Computed values

| crystal | symmetry | case | method | remark | result |
|---|---|---|---|---|---|
| Hf2Zn2Ga | Cmmm | (110) surface, 8.0 Å film | r2SCAN+SOC | - | work function Φ 3.82 eV |
| hexagonal-diamond Ge | P63/mmc | Bi substituting for Ge, 1 in 48 | WC | doubtful: it includes the strain energy of another functional's geometry | substitution energy 1.03 eV |